| crystal | symmetry | case | functional | remark | result |
|---|---|---|---|---|---|
| interstitial Al in amorphous Si4O5N2 | - | q = 0 e, averaged over the simulation cells | DD-PBE0 on r2SCAN geometries | not checked against measurements; a learned potential made the glass; charge or spin leaves the guest in some cells; a lower path may be missing | diffusion barrier for 10 Å of travel starting at the global-minimum site 3.77 eV |
| hexagonal tungsten carbide WC | P-6m2 | bound H–vacancy pair, with the vacancy on the C site,, H coordinated by 6 W and 8 C | r²SCAN | - | H vibrational energy ħω (lowest of three modes, frozen host lattice) 57 meV; energy quantum of the second-highest of the three localised hydrogen vibrations with the host held fixed 81 meV; highest of the three localised-mode energies of hydrogen (frozen host) 81 meV |
| diamond cubic Si | - | gallium–carbon defect pair (Ga_Si–C_i), net magnetization 0 μB (q = +1), 1 μB (q = 0), metastable geometry for q = +1 | DD-r2SCAN | one charge would lose its carrier to a band | configuration coordinate displacement ΔQ for the +1/0 transition 0.77 amu^½ Å; largest atom displacement on changing charge state, +1/0 0.06 angstrom |
| amorphous indium gallium zinc oxide with an atomic ratio of In:Ga:Zn = 2:1:1 | - | O atom (bonded to 3 In and 1 Zn; 3.83 Å from the defect) at interstitial H (charge +1; as a hydroxyl; nearest metals Ga at 2.4 Å, In at 2.5 Å, Zn at 2.6 Å, In at 2.6 Å and Zn at 3.0 Å) | HSE06 on r2SCAN geometries | such values missed their lab check; a learned potential made the glass | ¹⁷O QCC (C_Q) -2.45 MHz |
| amorphous SiO2 surface bearing 4.1 OH groups per nm² | - | reaction O-H* + Ru(EtCp)(dmpd) → O-Ru(EtCp)* + Hdmpd (Ru(EtCp)(dmpd) = (2,4-dimethylpentadienyl)(ethylcyclopentadienyl)ruthenium), 1.45 nm² of surface per supercell | optB88-vdW//r2SCAN+rVV10 | r2SCAN+rVV10 missed its lab check on barriers; an approximate top, which may be no true saddle; one patch of a glass that a learned potential made; the slab has a lower form | reaction barrier from the adsorbed state 0.61 eV; ETS − E(separated reactants) -0.83 eV |
| Ge(100)-(2×1), with one H on each dimer atom | - | band of the Ge-N stretch of N bonded to two C and Ge (mixed with the skeletal bend at N bonded to two C and Ge; one mode per cell) at the reacting site after the step Ge-H* + SiMe3(NMe2) → Ge-NMe2* + SiHMe3, 1.3 nm² cell | r2SCAN+rVV10 | the product may have lower forms | average length of the stretching bonds 1.862 angstrom; Cartesian interatomic force constant along the bond 14.6 eV/Å²; weight of the assigned motion in the band 52 % |
| hexagonal gallium nitride GaN | P63mc | Mg interstitial at an a-type TED, Burgers vector 1/3⟨11-20⟩, line along [0001], glide plane (1-100), core structure: 8 ring, one defect per 10.4 Å of line | r²SCAN | - | nearest-neighbor distance of Mg in bulk, q = +2 2.04 angstrom; Löwdin charge of Mg in the bulk, charge state +2 1.74 e |
| gas-phase ion-pair formation e⁻ + Mg(allyl)2 → Mg(allyl)⁺ + allyl⁻ + e⁻ | - | - | B2GP-PLYP-D3(BJ)//ωB97X-D3(BJ) | not checked against measurements | thermochemical reaction threshold ΔE(0 K) 8.37 eV |